DFT results

Q: What does PBEsol+D3 give for Hg₃S₂Se (I4̄m2) (remark: doubtful: it includes the strain energy of another functional's geometry)?
A: The energy relative to the P4̄m2 ordering with 22% unlike pairs is 0.868 meV/atom.